According to r2SCAN+rVV10, Ti₂CS₂ [I4/mmm] (keeping the Hf₂CS₂ lattice) has an average nearest-neighbour interatomic distance of 2.349 Å and an average Ti-site bond length (2 nearest neighbors) of 2.167 Å.
At the PBE level, a sheet of MoReS2Se2 (-0.8% biaxial strain in its plane) shows an average nearest-neighbour interatomic distance of 2.436 Å, an out-of-plane distance between the outermost atoms of 3.498 Å, a shortest Mo–X distance (X in the first shell) of 2.404 Å and a longest Mo bond length in the first coordination shell of 2.594 Å.
At the PBE level, FeAu₂Ni [P4/mmm] (keeping the FePt₂Ni lattice) shows an average nearest-neighbour interatomic distance of 2.669 Å and an average Au-site bond length (12 nearest neighbors) of 2.690 Å.
At the PBE level, a sheet of V2ZrTiS8 shows an average nearest-neighbour interatomic distance of 2.407 Å, an out-of-plane distance between the outermost atoms of 2.983 Å, a length of lattice vector a of 3.401 Å, a length of lattice vector b of 11.77 Å and an average V-site bond length (6 nearest neighbors) of 2.401 Å.
According to LDA, MnFeNi₆ [P4/mmm] (+1.6% (001) biaxial strain, out-of-plane dimension fixed) has an average nearest-neighbour interatomic distance of 2.453 Å, a shortest Fe–X distance (X in the first shell) of 2.442 Å and a longest Fe bond length in the first coordination shell of 2.481 Å.
At the PBEsol level, β-germanium nitride (+3% (0001) biaxial strain, out-of-plane dimension fixed) shows an average nearest-neighbour interatomic distance of 1.866 Å, a shortest N–X distance (X in the first shell) of 1.864 Å and a longest N bond length in the first coordination shell of 1.893 Å.
At the PBEsol level, In₃AuP₄ [Pmmm] (keeping the In₃GaP₄ lattice) shows an average nearest-neighbour interatomic distance of 2.706 Å and an average Au-site bond length (8 nearest neighbors) of 2.636 Å.
At the PBE level, AgBiO₂ [C2/c] (keeping the KBiO₂ lattice) shows an average nearest-neighbour interatomic distance of 2.087 Å and an average Ag-site bond length (6 nearest neighbors) of 2.924 Å.
According to PBEsol, Eu₂AgCuAs₂ [P-6m2] (keeping the Eu₂AgCuP₂ lattice) has an average nearest-neighbour interatomic distance of 2.627 Å and an average As-site bond length (3 nearest neighbors) of 2.400 Å.
According to PBE, GaAlSb₂ [Cm] (shear strain of +2.25% between the [100] and [010] directions) has an average nearest-neighbour interatomic distance of 2.685 Å, a shortest Al–X distance (X in the first shell) of 2.685 Å and a longest Al bond length in the first coordination shell of 2.696 Å.
According to rVV10, 1T-chromium ditelluride (keeping the RhTe₂ lattice) has an average nearest-neighbour interatomic distance of 2.715 Å and an average Cr-site bond length (6 nearest neighbors) of 2.715 Å.
According to r²SCAN, MgZn₂Te₃ [Cm] (under uniaxial strain of +3% in the [100] direction, other dimensions fixed) has an average nearest-neighbour interatomic distance of 2.697 Å, a shortest Mg–X distance (X in the first shell) of 2.769 Å and a longest Mg bond length in the first coordination shell of 2.840 Å.